Simulation summary

Formula & Symmetry & Case & Functional & Remark & Work function [eV] \\
\hline
rhombohedral Nb$_3$PdS$_6$ & R$\bar{3}$ & (11$\bar{2}$0) face, 11.6 Å film & r²SCAN+D3(BJ) & - & 5.35 \\
orthorhombic LaPtGa$_2$Al & Imm2 & (100) face, 8.5 Å film & rev-vdW-DF2 & - & 3.98 \\
hexagonal UAu$_2$ & P6/mmm & (10$\bar{1}$0) face, 12.4 Å film & GAM & not the ground state & 4.48 \\
Y4AlCl5 & C2/m & (010) surface, 5.6 Å film & HISS & - & 3.04 \\
trigonal RhCu$_2$ & P$\bar{3}$m1 & (0001) face, 18.8 Å film & DFT (r2SCAN) & - & 4.99 \\
ZrVSe4 & P2/m & sheet, 1 layer & DFT (LDA) & - & 5.68 \\
Pd2Au2Bi & - & (100) film, about 14 Å thick (on the ordered crystal's own axes), with Cu for the outermost Au & hybrid DFT (HSE06) & - & 4.47 \\
SrAu$_2$AgAl$_2$ & - & slab cut parallel to the (11$\bar{2}$0) plane, about 9 Å thick, with Cd for the outermost Ag & DFT (PBEsol) & doubtful & 3.93 \\
Mn2AlSi & I4/mmm & (100) surface, 3.7 Å film & AM05 & - & 4.20 \\
Ca$_2$MgIn$_6$ & - & slab cut parallel to the (10$\bar{1}$0) plane, about 11 Å thick (on the ordered crystal's own axes), with Al for the outermost In & DFT (LDA) & - & 3.66 \\
Nb11Mo & Cmmm & (010) surface, 13.8 Å film & r²SCAN+D3(BJ)-ATM & - & 4.59 \\
TiNb2Ru3 & P4/mmm & (110) surface, 8.6 Å film & hybrid DFT (HSE06) & - & 4.53 \\
tetragonal Pt$_4$Ag & I4/m & (101) face, 9.9 Å film & DFT (r2SCAN) & - & 5.12 \\
tetragonal Ba$_2$Sr$_2$Zn & I4/mmm & (101) face, 12.1 Å film & hybrid DFT (HSE06) & - & 2.37 \\
TaMoSi2C4 & P3m1 & (11-20) surface, 7.8 Å film & TM & - & 4.45 \\
cubic NbMnFeAl & F$\bar{4}$3m & (110) face, 8.3 Å film & TASK & doubtful & 4.25 \\
TaRuFeAl & F-43m & (110) surface, 17.0 Å film & DFT (LDA) & - & 4.84 \\
trigonal In$_2$AlPAs$_2$ & P$\bar{3}$m1 & (10$\bar{1}$0) face, 10.0 Å film & hybrid DFT (HSE06) & - & 4.35 \\
monoclinic AgBi$_2$F$_8$ & C2/m & (110) face, 7.0 Å film & DFT (PBEsol) & - & 6.53 \\
PtSe$_4$ & - & Ir-on-Pt substitution (IrPt) in a sheet, 1 in 4 & DFT (r2SCAN) & - & 5.21 \\
orthorhombic TaNb$_2$Ge$_6$ & C222 & (001) face, 20.2 Å film & r²SCAN+D3(BJ) & - & 4.32 \\
W2GeSi3 & P21/m & (100) surface, 9.1 Å film & DFT (PBEsol) & - & 4.57 \\
monoclinic Sr$_5$Ca$_2$ & C2/m & (010) face, 8.7 Å film & DFT (r2SCAN) & - & 2.58 \\
monoclinic IrSnSe & P2$_1$/c & (110) face, 8.6 Å film & mTASK & - & 4.92 \\
orthorhombic V$_3$CrMn & Cmcm & (001) face, 8.1 Å film & r²SCAN+rVV10 & - & 4.89 \\
HfSn$_2$S$_6$ & - & In-on-Sn substitution (InSn) in a sheet, 1 in 8 & TM & - & 6.92 \\
Pd3Cu & P63/mmc & (0001) surface, 11.1 Å film & PBEsol+SOC & - & 5.26 \\
Pt$_2$PdIn$_4$ & - & slab cut parallel to the (10$\bar{1}$1) plane, about 7 Å thick (on the ordered crystal's own axes), with Ga for the outermost In & DFT (r2SCAN) & - & 4.45 \\
CuGaAl & P4/nmm & (101) surface, 9.9 Å film & hybrid DFT (HSE06) & - & 4.10 \\
orthorhombic Mg$_2$ZrIr$_3$ & Cmmm & (010) face, 20.1 Å film & BEEF-vdW & - & 4.64 \\
Cr2Mn & - & (0001) film, about 12 Å thick ({111} on the underlying cubic axes), with V for the outermost Cr & MS1 & - & 3.42 \\
monoclinic Sc$_3$Ir$_2$Ga$_4$ & C2/m & (110) face, 7.8 Å film & DFT (PBEsol) & - & 4.28 \\